Within GFN1-xTB (tight binding), ω-Nb (P6/mmm) (+1.5% uniaxial strain along [1-100]) is found to have a ΔE vs. the undeformed cell of -0.282 meV/atom and a σ (uniaxial, tension positive) of -0.148 GPa.